When a neutral vacancy on the O sublattice (next to 3 Ge and 1 Mg) in Ge3 Mg4 O16 Sn3 [P3m1] (26-atom cell, from the pure elements) is calculated with SCAN (remark: doubtful: it includes the strain energy of another functional's geometry), the formation energy E$_f$ is 5.51 eV.
When a neutral vacancy on the F sublattice (site 3 of 3) in F7 Fr1 Y2 [Cmmm] (30-atom cell, from the pure elements) is calculated with HSE06 (remark: doubtful: it includes the strain energy of another functional's geometry), the formation energy E$_f$ is 6.60 eV.